Task: estimate the optB88-vdW//rev-vdW-DF2 result for the reaction Ir(Me-amd)* + H* → Ir* + HMe-amd* on Si-terminated IrSi(011) (axes b < a < c) (HMe-amd: N,N'-dimethylacetamidine, Me-amd: N,N'-dimethylacetamidinate) (remark: this method puts whole depositions too far uphill).
Answer: energy of reaction with all species adsorbed separately 0.49 eV

Task: estimate the RPBE//r2SCAN+rVV10 result for the reaction O-H* + MoO2Cl2 → O-MoO2Cl* + HCl (first ligand exchange) on GaN(0001), with OH on three in four of the top Ga atoms and H2O on the rest (1.05 nm² surface cell) (remark: not checked against measurements; the polar slab has an unscreened field).
Answer: reaction energy at the most stable site found, from separated reactants to separated products 0.22 eV

Task: estimate the RPBE on rescaled r2SCAN geometries result for an O interstitial defect in hexagonal Ti in P6_3/mmc, #194 (P_H2O = P_H2 = 1 bar, solid solution only, compounds not considered) (remark: the same calculation in r2SCAN missed its lab check on heats of solution; beyond the dilute limit, so only a formal value).
Answer: log₁₀ ceq (dissolved O atoms per host atom, T = 100 °C) 36.9, log₁₀ ceq (dissolved O atoms per host atom, T = 400 °C) 19.5 and log₁₀ ceq (dissolved O atoms per host atom, T = 800 °C) 11.6

Task: estimate the PBEsol (partly with r2SCAN force constants) + T-matrix and Boltzmann transport result for Ru replacing C in 4H-SiC in P6_3mc, #186 (polytype 4H, quasicubic carbon lattice site, 1×10^20 charge-neutral defects per cm³) (remark: the same calculation in r2SCAN missed its lab check; from a small supercell, whose images affect the defect strongly).
Answer: mean phonon-defect scattering rate τ⁻¹ at 2 THz from the mass perturbation VM alone 1.1 ns⁻¹, mean phonon-defect scattering rate τ⁻¹ at 3 THz from the mass perturbation VM alone 8.1 ns⁻¹, mean phonon-defect scattering rate τ⁻¹ at 4 THz from the mass perturbation VM alone 55 ns⁻¹, mean phonon-defect scattering rate τ⁻¹ at 6 THz from the mass perturbation VM alone 290 ns⁻¹, mean phonon-defect scattering rate τ⁻¹ at 8 THz from the mass perturbation VM alone 74 ns⁻¹ and mean phonon-defect scattering rate τ⁻¹ at 12 THz from the mass perturbation VM alone 75 ns⁻¹